Simulation summary

Calculations on cubic HfIr$_{3}$ (space group Pm$\bar{3}$m) with rMS-RPBEl yield a DOS within ~0.2 eV of E$_{F}$ of 0.664 states/eV per atom and an average v$_{F}$ of 5.098 10⁵ m/s.

Calculations on cubic Zr$_{6}$PdSb (space group Pm$\bar{3}$) with rSCAN yield a ΔE$_{f}$ of -0.43 eV per atom.

Calculations on orthorhombic CsYMgSe$_{3}$ (space group Cmcm) with DFT-PBEsol yield a transverse elastic wave velocity in the polycrystal of 1.868 km s⁻¹ and a Debye temperature derived from elastic moduli of 197.4 K.

Calculations on tetragonal LiK$_{2}$AgO$_{2}$ (space group I4/mmm) with DFT-PBEsol (remark: without LO-TO splitting) yield an ω$_{max}$(Γ) of 803 cm⁻¹.

With HISS+SOC, we obtain for monoclinic ordered In$_{0.5}$Ga$_{0.25}$Al$_{0.25}$Sb (space group Pm) a calculated lowest direct bandgap of 0.481 eV.

Calculations on monoclinic TiNi$_{2}$Pt$_{2}$ (space group C2/m) with DFT-PBEsol yield a DOS within ~0.4 eV of E$_{F}$ of 1.212 states/eV per atom, a Voigt–Reuss–Hill shear modulus of 81.22 GPa, a Young's modulus (Voigt–Reuss–Hill average) of 218.8 GPa, a largest normal-mode wavenumber at the simulation cell's Brillouin-zone center of 238.4 cm⁻¹, a TiNi$_{4}$–TiPt$_{4}$ mixing energy (I4/m endmembers as reference) of -60.85 meV/atom and an isotropic Poisson ratio (VRH) of 0.347.

Calculations on orthorhombic Sc$_{2}$GeO$_{5}$ (space group Cmc2$_{1}$) (using the Sc$_{2}$SiO$_{5}$ cell parameters) with DFT (r2SCAN) (remark: without LO-TO splitting) yield an ω$_{max}$(Γ) of 920 cm⁻¹.

With r2SCAN+D3(BJ), we obtain for rhombohedral Mg$_{3}$Nb$_{2}$O$_{8}$ (space group R$\bar{3}$m) a largest normal-mode wavenumber at the simulation cell's Brillouin-zone center of 870.1 cm⁻¹.